First-principles data

An O atom (of a hydroxyl; neighbours Ga at 1.88 Å (which has 4 O), Ga at 2.06 Å (6 O), In at 2.57 Å (6 O); H at 1.015 Å; 1.01 Å from the defect) at interstitial H (charge -1; as a hydroxyl; nearest metals Ga at 2.4 Å, Ga at 2.5 Å, Ga at 2.7 Å, In at 2.8 Å and Ga at 2.9 Å) in amorphous InGaZnO4 was studied in LAK ΔSCF on r2SCAN geometries (remark: a learned potential made the glass; it may ionize in a larger cell; metals trap two of the electrons, and in HSE06 such forms are almost never as stable as charge +1; without the cell's charged background, about 0.2 eV higher per unit of positive charge), where its core-level O 1s binding-energy shift (relative to its element's mean in the defect-free film) equals 1.44 eV.